First-principles data

AlGeSe3 (No. 162) was studied in r²SCAN+rVV10, where its in-plane electron effective mass m*ab equals 0.14 m0 and its electron effective mass along c equals 0.38 m0.

Within r²SCAN+U, ZnMn(CO3)2 (No. 148) is found to have an in-plane electron effective mass m*ab of 0.79 m0 and an electron effective mass along c of 4.3 m0.

Within r²SCAN+rVV10, C6Br2F4 (No. 14) is found to have an electron effective mass along a direction 2° from [10−1] of 0.54 m0, an electron m* (∥ b) of 0.63 m0 and an electron effective mass along a direction 12° from [101] of 1.1 m0.

Within r²SCAN+rVV10, Y3Ag4ScS8 (R-3m) is found to have an in-plane electron effective mass m*ab of 1.0 m0 and an electron effective mass along c of 9.4 m0.

Within r2SCAN, copper sesquioxide (No. 167) is found to have an in-plane electron effective mass m*ab of 2.2 m0 and an electron effective mass along c of 1.3 m0.

Sc2Se2S (No. 71) was studied in r2SCAN, where its electron effective mass along a equals 0.28 m0, its electron effective mass along c equals 0.51 m0 and its electron m* (∥ b) equals 2.0 m0.

Ag2PdF6 (No. 136) was studied in r2SCAN, where its in-plane electron effective mass m*ab equals 0.93 m0.

Within r²SCAN+U, MgMnUO6 (No. 102) is found to have an in-plane electron effective mass m*ab of 5.3 m0 and an electron effective mass along c of 21 m0.